{"formula": "Ag₃LaGa₂O₆", "sg": "C2/m", "xc": "r2SCAN", "formation energy [eV/atom]": -1.65}
{"formula": "ordered Sc₃Sn₀.₅Ge₀.₅S₂", "sg": "C2/m", "xc": "PBEsol", "formation energy [eV/atom]": -1.56}
{"formula": "rhombohedral Ba₂BiSbO₆", "xc": "HSE06", "formation energy [eV/atom]": -2.10}
{"formula": "K₂TlPO₄", "sg": "Imm2", "xc": "PBEsol", "formation energy [eV/atom]": -2.00}
{"formula": "Ni₃CuAl₃", "sg": "R3m", "xc": "PBEsol", "formation energy [eV/atom]": -0.09}
{"formula": "Sc5Pd4Zn", "sg": "P4/mmm", "xc": "r²SCAN+rVV10", "remark": "doubtful: it includes the strain energy of another functional's geometry", "formation energy [eV/atom]": -0.83}
{"formula": "Mg₂AuGaSe₄", "sg": "I4̄2m", "xc": "PBEsol", "formation energy [eV/atom]": -0.75}
{"formula": "Ir₄Pt₂Al₃Co₃", "sg": "I4/mmm", "xc": "PET-OMat-S (machine-learned potential)", "formation energy [eV/atom]": -0.43}
{"formula": "Sc₂GeSe", "sg": "R3̄m", "xc": "r2SCAN", "formation energy [eV/atom]": -1.44}
{"formula": "BeCu₂Br₄", "sg": "I4̄2m", "xc": "HSE06", "formation energy [eV/atom]": -0.83}
{"formula": "Ag₂Cu₇", "sg": "Immm", "xc": "PET-OMat-S (machine-learned potential)", "formation energy [eV/atom]": 0.05}
{"formula": "CsRbFeH₄", "sg": "I4̄m2", "xc": "MACE-MPA-0 (machine-learned potential)", "formation energy [eV/atom]": -0.01}
{"formula": "Tl₂HfBr₂I₄", "sg": "C2/m", "xc": "LDA", "remark": "doubtful: it includes the strain energy of another functional's geometry", "formation energy [eV/atom]": -1.16}
{"formula": "Be2SnSiSb2As2", "sg": "P1", "xc": "PET-MAD-S 1.6 (machine-learned potential)", "formation energy [eV/atom]": -0.10}
{"formula": "YScCSe", "sg": "R3m", "xc": "r2SCAN", "formation energy [eV/atom]": -1.36}
{"formula": "AgInHfS₃", "sg": "Cmcm", "xc": "r2SCAN", "remark": "doubtful: it includes the strain energy of another functional's geometry", "formation energy [eV/atom]": -1.07}
{"formula": "V2PdAgS4", "sg": "P-3m1", "xc": "PET-OMat-S (machine-learned potential)", "formation energy [eV/atom]": -0.70}
{"formula": "NiAuAgIn2", "sg": "P3m1", "xc": "r2SCAN", "formation energy [eV/atom]": -0.07}
{"formula": "ordered Ag₂Te₀.₅Se₂.₅", "sg": "I4/m", "xc": "HSE06", "remark": "doubtful: it includes the strain energy of another functional's geometry", "formation energy [eV/atom]": -0.02}
{"formula": "CsScS₂", "sg": "R3m", "xc": "r²SCAN+rVV10+SOC", "formation energy [eV/atom]": -2.07}
{"formula": "Sc₄P₃Se", "sg": "Pm3̄m", "xc": "MACE-MPA-0 (machine-learned potential)", "formation energy [eV/atom]": -1.58}
{"formula": "FrYPo₂", "sg": "P6₃/mmc", "xc": "MS0", "remark": "doubtful: it includes the strain energy of another functional's geometry", "formation energy [eV/atom]": -1.15}
{"formula": "WMo₂ReSe₈", "sg": "Pm", "case": "two-dimensional crystal, layer count 1", "xc": "optB86b-vdW", "remark": "doubtful: it includes the strain energy of another functional's geometry", "formation energy [eV/atom]": -0.41}
{"formula": "MgAl₂Se₄", "sg": "I4̄2m", "xc": "PBEsol", "formation energy [eV/atom]": -0.93}
{"formula": "BaCuSn", "sg": "C2/m", "xc": "optPBE-vdW", "formation energy [eV/atom]": -0.45}
{"formula": "Mg₄ZrAg₅", "sg": "P4/mmm", "xc": "SevenNet-l3i5 (machine-learned potential)", "formation energy [eV/atom]": -0.19}
{"formula": "HfPtSe₃Te", "sg": "Pm", "xc": "rev-vdW-DF2", "formation energy [eV/atom]": -0.72}
{"formula": "Cu2AlBS4", "sg": "I-4", "xc": "LDA", "remark": "doubtful: it includes the strain energy of another functional's geometry", "formation energy [eV/atom]": -0.69}
{"formula": "Au₂In₂BiSb", "sg": "P4̄m2", "xc": "LDA", "remark": "doubtful: it includes the strain energy of another functional's geometry", "formation energy [eV/atom]": -0.12}
{"formula": "Y2Pt2Sn", "sg": "P4/mbm", "xc": "PBEsol", "formation energy [eV/atom]": -1.14}
{"formula": "Li3LaAs2", "sg": "P-3m1", "xc": "r2SCAN", "formation energy [eV/atom]": -1.19}
{"formula": "Hf₄PtS₁₀", "sg": "C2/m", "case": "two-dimensional crystal, layer count 1", "xc": "r²SCAN+rVV10", "remark": "doubtful: it includes the strain energy of another functional's geometry", "formation energy [eV/atom]": -1.51}